Calculated properties

crystal; symmetry; method; result
manganese indium tantalum oxide (MnInTaO6); P42nm; r²SCAN+U; "Mn 3d orbital occupancy per atom 4.7; centroid of the occupied Mn 3d PDOS (E_VBM = 0) -4.22 eV; In 5s orbital occupancy per atom 0.5; centroid of the occupied In 5s PDOS (E_VBM = 0) -5.53 eV; In 5p orbital occupancy per atom 0.7; centroid of the occupied In 5p PDOS (E_VBM = 0) -3.91 eV"
TiVP; Pnma; r2SCAN; "Ti 3d orbital occupancy per atom 3.1; occupied Ti 3d band centre relative to EF -2.27 eV; V 3d orbital occupancy per atom 4.1; occupied V 3d band centre relative to EF -2.11 eV; P 3p orbital occupancy per atom 3.8; occupied P 3p band centre relative to EF -4.86 eV"
ScTa2Ru5B2; Cmmm; r2SCAN; "B 2p orbital occupancy per atom 2.5; occupied B 2p band centre relative to EF -4.12 eV"
Pd5Ag7 intermetallic; C2/m; r2SCAN; "Pd 4d orbital occupancy per atom 9.5; occupied Pd 4d band centre relative to EF -2.04 eV; Ag 4d orbital occupancy per atom 9.9; occupied Ag 4d band centre relative to EF -4.44 eV"